Simulation summary

At the DFT (r2SCAN) level, the (110) surface plane of ZnPd2V [P4/mmm] (slab thickness = 7.7 Å) shows a nearest-neighbor distance averaged over all atoms of 2.646 angstrom, a film thickness (nucleus to nucleus) of 6.170 angstrom and a closest atom–atom distance of 2.620 angstrom. According to DFT (r2SCAN), a neutral Ni-on-Al antisite in Hf4NiAl [P4/mcc] (24-atom cell) has a DOS within ~0.4 eV of E_F of 1.187 states/eV per atom. At the DFT (r2SCAN) level, Ni2CoV3 [P4/mmm] shows a DOS within ~0.2 eV of E_F of 0.882 states/eV per atom. At the DFT-PBEsol level, the (110) surface plane of CoCr2Ge [F-43m] (slab thickness = 6.0 Å) (remark: doubtful) shows a workfunction of 4.66 eV.